Relaxed structures from a DFT study of the gas-phase ligand exchange MoH2(O)Cl2 + AlH3 → MoH3(O)Cl + AlH2Cl

They can include metastable forms and fragments. Learned potentials proposed many of the starting structures.

A free molecule (2 Cl, 2 H, 1 Mo and 1 O atoms, singlet), relaxed in ωB97X-D3(BJ):
6
pbc="F F F"
Mo -0.04 0.086 -0.261
Cl 0.714 2.171 0.206
Cl -2.293 -0.069 -0.071
H 1.071 -0.333 0.891
H -0.086 -1.194 0.785
O 0.634 -0.661 -1.551

The products' complex (1 Al, 2 Cl, 5 H, 1 Mo and 1 O atoms, singlet), relaxed in ωB97X-D3(BJ):
10
pbc="F F F"
Mo 0.216 -0.965 0.508
Cl 0.699 1.382 1.201
Cl -1.758 2.573 -1.04
H -0.157 -1.02 2.151
H -0.878 -2.061 1.1
O 1.561 -1.868 0.318
Al 0.133 1.673 -0.936
H -0.211 -0.021 -1.05
H 1.343 2.067 -1.845
H -0.948 -1.759 -0.405

The products' complex (1 Al, 2 Cl, 5 H, 1 Mo and 1 O atoms, singlet), relaxed in ωB97X-V:
10
pbc="F F F"
Mo 0.214 -0.959 0.505
Cl 0.691 1.39 1.217
Cl -1.753 2.582 -1.065
H -0.157 -1.026 2.147
H -0.868 -2.069 1.09
O 1.566 -1.848 0.296
Al 0.132 1.671 -0.926
H -0.225 -0.031 -1.013
H 1.347 2.039 -1.841
H -0.947 -1.748 -0.411

The reactants' complex (1 Al, 2 Cl, 5 H, 1 Mo and 1 O atoms, singlet), relaxed in ωB97X-D3(BJ):
10
pbc="F F F"
Mo -0.365 -0.257 0.838
Cl 0.12 1.417 2.297
Cl -2.147 -0.992 2.098
H 1.197 -0.792 0.741
H 0.251 -1.695 1.341
O -0.85 -0.641 -0.789
Al 0.229 0.533 -1.742
H -0.573 1.81 -2.196
H 1.381 -0.212 -2.513
H 0.757 0.828 -0.075
